DFT results

Task: estimate the DFT (PBE) result for ordered LiTa0.5Nb0.5O3 (R-3).
Answer: formation energy -2.69 eV per atom

Task: estimate the PET-OMat-S (machine-learned potential) result for Sn3Ge2Pb (P3m1).
Answer: formation energy 0.16 eV per atom

Task: estimate the DFT (PBE) result for ordered Mg0.5Cd0.5S0.5Se0.5 (P3m1).
Answer: formation energy -0.98 eV per atom

Q: What does PBE+D3 give for ordered InAl0.5Ga0.5O3 (Cm) (remark: doubtful: it includes the strain energy of another functional's geometry)?
A: The formation energy is -2.00 eV per atom.

Q: What does DFT (PBEsol) give for Pb3S2Se (P-3m1)?
A: The formation energy is -0.55 eV per atom.

Task: estimate the DFT (LDA) result for PbMgSe2 (R3m).
Answer: formation energy -0.73 eV per atom

Q: What does MACE-MPA-0 (machine-learned potential) give for SnPtS4 (P2/m) (remark: doubtful: it includes the strain energy of another functional's geometry)?
A: The formation energy is -0.34 eV per atom.

Task: estimate the DFT (r2SCAN) result for MnFeSn (P63/mmc) (remark: doubtful: it includes the strain energy of another functional's geometry).
Answer: formation energy 0.20 eV per atom

Task: estimate the WC result for LiCo6P4 (P-6m2) (remark: doubtful: it includes the strain energy of another functional's geometry).
Answer: formation energy -0.72 eV per atom

Q: What does MACE-MPA-0 (machine-learned potential) give for NbGeO4 (Cmmm)?
A: The formation energy is -2.16 eV per atom.

Task: estimate the DFT (PBEsol) result for ordered Sc0.4Ga0.2Al0.4N (Imm2).
Answer: formation energy -1.35 eV per atom

Task: estimate the SevenNet-0 (machine-learned potential) result for BaCaRu2O6 (I-42m).
Answer: formation energy -1.75 eV per atom

Task: estimate the SevenNet-l3i5 (machine-learned potential) result for ordered Cd2Ge0.5Si0.5O4 (P3m1).
Answer: formation energy -1.54 eV per atom

Q: What does DFT (PBEsol) give for ordered In0.625Al0.375P (R3m) (R3m ordering, 38% unlike pairs)?
A: The formation energy is -0.32 eV per atom.

Task: estimate the MACE-MPA-0 (machine-learned potential) result for LiAgGeO3 (Pmm2).
Answer: formation energy -1.44 eV per atom

Task: estimate the TPSS result for NaBaSnBiO6 (F-43m) (remark: doubtful: it includes the strain energy of another functional's geometry).
Answer: formation energy -1.68 eV per atom

Q: What does PET-OMAD-S (machine-learned potential) give for PbSnHgS3 (I4mm)?
A: The formation energy is -0.35 eV per atom.

Task: estimate the DFT (PBE) result for ordered Hf0.75Zr0.25N (Cmmm).
Answer: formation energy -1.76 eV per atom

Q: What does DFT (PBE) give for KLaZr2O6 (Amm2)?
A: The formation energy is -3.22 eV per atom.

Task: estimate the SevenNet-0 (machine-learned potential) result for Nb4BCTe2 (P-3m1).
Answer: formation energy -0.55 eV per atom

Q: What does SevenNet-l3i5 (machine-learned potential) give for TaNb2CP2 (Cm)?
A: The formation energy is -0.64 eV per atom.

Q: What does DFT (PBE) give for α-NbPd3?
A: The formation energy is -0.43 eV per atom.

Q: What does SevenNet-0 (machine-learned potential) give for NaAgNb2O6 (R3)?
A: The formation energy is -2.13 eV per atom.

Task: estimate the DFT (LDA) result for Mn2PBr (P3m1) (remark: doubtful: it includes the strain energy of another functional's geometry).
Answer: formation energy 0.11 eV per atom